First-principles data

Q: What does r²SCAN give for trigonal SnCdTeO6 [P312, trigonal]?
A: The energy of formation is -1.42 eV/atom.

Task: estimate the GGA-PBEsol result for rhombohedral ordered In0.8Al0.2As0.8Sb0.2 [R3m, rhombohedral].
Answer: energy of formation -0.19 eV/atom

Task: estimate the GGA-PBEsol result for tetragonal Ti2BiKO6 [P4mm, tetragonal].
Answer: energy of formation -2.54 eV/atom

Task: estimate the PET-MAD-S 1.6 (machine-learned potential) result for hexagonal In2Ir [P-62m, hexagonal].
Answer: energy of formation -0.18 eV/atom

Task: estimate the PET-OMat-S (machine-learned potential) result for trigonal Ba3P2 [P-3m1, trigonal].
Answer: energy of formation -0.97 eV/atom
Experimentally, Ba3P2 (phase not stated) has a formation enthalpy of -118 kcal/mol (298 K).

Q: What does vdW-DF-cx give for monoclinic SnTi2PbSrO8 [Cm, monoclinic] (remark: doubtful: it includes the strain energy of another functional's geometry)?
A: The energy of formation is -2.61 eV/atom.

Q: What does LDA give for monoclinic Ga2ZnS4 [C2/m, monoclinic] (remark: doubtful: it includes the strain energy of another functional's geometry)?
A: The energy of formation is -0.75 eV/atom.

Q: What does r²SCAN give for orthorhombic La2MgO4 [Cmce, orthorhombic]?
A: The energy of formation is -3.45 eV/atom.

Task: estimate the GGA-PBEsol result for MgPt2In [P4/mmm].
Answer: energy of formation -0.67 eV/atom

Q: What does r2SCAN+D3(BJ) give for tetragonal LuBa2O3Br [P4/nmm, tetragonal]?
A: The energy of formation is -3.28 eV/atom.

Q: What does LDA give for orthorhombic BiLi9Sb2 [Immm, orthorhombic]?
A: The energy of formation is -0.66 eV/atom.

Task: estimate the GGA-PBEsol result for ZnHg3Te4 [R3m].
Answer: energy of formation -0.19 eV/atom